Calculated properties

Formula & Symmetry & Case & Method & Remark & Result \\
\hline
Ti6Ni7Al16 & Fm-3m & Si substituting for Al (12-fold site), 1 in 16 & DFT (r2SCAN) & - & DOS within ~0.4 eV of E$_{F}$ 0.369 states/eV per atom \\
K2Pt & Fm-3m & (111) surface, 8.6 Å film & PET-MAD-S 1.6 (machine-learned potential) & - & E$_{surf}$ 0.21 J/m2 \\
ordered Sr$_{1.5}$Ca$_{0.5}$Zn & P4mm & (110) surface, film thickness 10.9 Å & DFT (LDA) & - & DOS within ~0.2 eV of E$_{F}$ 1.008 states/eV per atom \\
NbMo7 & R-3m & neutral Mo-on-Nb antisite, 32-atom cell, Mo-rich & PET-MAD-S 1.6 (machine-learned potential) & - & formation energy -0.04 eV \\
CsMoTeO$_{6}$ & P312 & (11-20) surface, film thickness 10.7 Å & MVS & - & ionization energy 7.50 eV \\
Hg$_{2}$ZnTe$_{3}$ & P3m1 & (11-20) surface, film thickness 4.5 Å & DFT (LDA) & doubtful: it includes the strain energy of another functional's geometry & E$_{surf}$ 0.24 J/m2 \\
Mg$_{9}$In$_{2}$Al & P4/mmm & neutral Al-on-In antisite defect (AlIn), 48-atom cell, μ$_{i}$ = μ$_{i}$(pure element) & PET-OMAD-S (machine-learned potential) & - & formation energy 0.48 eV \\
MgHg2Zn2Te5 & Imm2 & (100) surface, 6.7 Å film & hybrid DFT (HSE06) & - & calculated lowest direct bandgap 1.654 eV \\
TiGeO$_{4}$ & Cmmm & neutral H interstitial (H$_\text{i}$), 24-atom cell, μ$_{i}$ = μ$_{i}$(pure element) & DFT (LDA) & doubtful: it includes the strain energy of another functional's geometry & formation energy -0.27 eV \\
In$_{2}$Al$_{2}$BAs$_{5}$ & R3m & substitutional Pb on the In site (PbIn) (site 2 of 2), substituted fraction x = 1/8 & DFT (r2SCAN) & - & energy of substitution 1.47 eV \\
NaMnCl3 & R-3 & (10-11) surface, 10.8 Å film & hybrid DFT (HSE06) & - & calculated band gap 4.88 eV \\
MgTiCu$_{4}$ & P4/mmm & neutral Ti vacancy (VTi), calculated in a cell of 24 atoms & BLYP & doubtful & total spin magnetic moment of the cell 1.002 μ_B \\
Y$_{3}$Cu$_{3}$Sb$_{4}$ & I-43d & substitutional Ge on the Sb site (GeSb), substituted fraction x = 1/16 & DFT (r2SCAN) & - & energy of substitution 0.90 eV \\
Nb$_{2}$Mo$_{3}$S$_{7}$Se$_{3}$ & Cm & - & HSE06+D3(BJ) & doubtful: it includes the strain energy of another functional's geometry & E$_{form}$ -1.05 eV/atom \\
NaFeS2O8 & C2/m & neutral Fe-on-S antisite, 36-atom cell & GAM & not the ground state & calculated maximum bandgap in the neighbourhood of the Fermi energy 0.557 eV; calculated E$_{LUMO}$ − E$_{HOMO}$ 0.557 eV \\
Tl2Pd3Se4 & Fmmm & - & HSEsol & - & calculated band gap 0.76 eV \\
BaRh$_{2}$Sb & R-3m & (11-20) surface, film thickness 6.7 Å & DFT (r2SCAN) & - & calculated band gap 0.00 eV \\
Ca$_{2}$HgBr$_{6}$ & C2/m & neutral Hg self-interstitial (Hg$_\text{i}$), calculated in a cell of 27 atoms & HSE06+D3(BJ) & doubtful & calculated maximum bandgap in the neighbourhood of the Fermi energy 1.816 eV \\
Pb$_{5}$SSe$_{2}$Te$_{2}$ & Immm & (001) surface, film thickness 11.0 Å & hybrid DFT (HSE06) & - & avg. NN distance r$_{NN}$ 3.035 angstrom; distance between the top and bottom atomic planes of the slab 8.847 angstrom; closest atom–atom distance 2.975 angstrom \\
Ba$_{2}$Ag$_{3}$ZnAl$_{4}$ & P-4m2 & neutral Ba vacancy (VBa), 40-atom cell, μ$_{i}$ = μ$_{i}$(pure element) & DFT-PBEsol & - & formation energy 3.16 eV \\
HfTa$_{4}$Sb$_{4}$ & I4/m & - & DFT-PBEsol & - & volume per atom 20.9 A^3/atom \\
PuOCl & P4/nmm & - & sX-LDA & - & largest single-site spin moment (m$_{max}$) 4.999 μ_B \\
NbSi$_{3}$C$_{4}$ & Pm & substitutional Ge on the C site (GeC) (site 1 of 8), substituted fraction x = 1/16 & GFN1-xTB (tight binding) & - & DOS within ~0.4 eV of E$_{F}$ 0.435 states/eV per atom \\
Fe$_{4}$Ni & R-3m & (10-11) surface, film thickness 8.4 Å & r2SCAN+rVV10 & - & net magnetization 2.46 μB per atom \\